{"formula": "reaction HfHCp(NH)* → HfCp(NH)* + H* on Hf/N-terminated HfN(100)", "xc": "rev-vdW-DF2", "breaking Hf-H bond distance at the TS [Å]": 3.38, "TS imaginary mode frequency with a frozen slab (absolute value) [cm^-1]": 378, "Q_ads^TS (Bader, net) [e]": -0.84, "ΔZPE‡ (forward) [eV]": -0.08}